Computed values

InAl2GaAs2Sb2 (Pm)
functional: DFT-HSE06
remark: doubtful: it includes the strain energy of another functional's geometry
energy of mixing ΔE_mix (reference states: InGa3As2Sb2 and InAl3As2Sb2, both in space group Pm): 1.653 meV atom⁻¹